Calculated properties

[r²SCAN] vanadium digermanide (P6₂22), under biaxial strain of +1.2% in the (11-20) plane: unit cell dimension c = 6.642 Å, volumetric mass density = 7.398 g/cc, mean nearest-neighbour distance = 2.606 Å, shortest bond length from V to its first coordination sphere = 2.612 Å, maximum distance from V to its first-shell neighbors = 2.806 Å, strain perpendicular to the (11-20) plane = -0.545 % [expt.: VGe2 (C40 (CrSi2 type), P6222): a = 4.806, c = 6.634 Å (metastable, synthesized at high pressure, X-ray powder diffraction)]
[PBEsol] MoMnAs (P4/nmm), uniaxial strain ε = -3% along [100]: unit cell dimension c = 6.358 Å, volumetric mass density = 8.355 g/cc, mean nearest-neighbour distance = 2.509 Å, shortest bond length from Mn to its first coordination sphere = 2.449 Å, maximum distance from Mn to its first-shell neighbors = 2.805 Å, average lateral strain = 1.331 %
[r²SCAN] PdPtSi₂ (P4mm), uniaxial strain ε = -1% along [100]: unit cell dimension c = 4.957 Å, volumetric mass density = 10.36 g/cc, mean nearest-neighbour distance = 2.434 Å, shortest bond length from Si to its first coordination sphere = 2.430 Å, maximum distance from Si to its first-shell neighbors = 2.542 Å, average lateral strain = 0.369 %
[r2SCAN+D3(BJ)] t-selenium, uniaxial strain ε = +3% along [11-20]: unit cell dimension c = 5.003 Å, volumetric mass density = 4.797 g/cc, mean nearest-neighbour distance = 2.381 Å, shortest bond length from Se to its first coordination sphere = 2.381 Å, maximum distance from Se to its first-shell neighbors = 2.382 Å, average lateral strain = -0.883 % [expt.: unstrained Se (gray, P3121): a = 4.36, c = 4.95 Å (298 K); unstrained Se (metallic, P3121): density 4.79 g/cm³ (298 K)]